DFT results

1. clean tungsten (110) surface, full inhibitor layer of benzenethiol (bound by PhSH → C6H5* + S* + ½ H2), 1.48 nm² supercell, coverage of 2.0 molecules/nm²: rev-vdW-DF2//r²SCAN+rVV10 (remark: r2SCAN+rVV10 missed its lab check on layers' densities and losses; the first product reacted further; this form may be reached only by further steps) mean ΔE_r per molecule -5.13 eV, reaction energy for returning the most weakly bound molecule to the layer -4.55 eV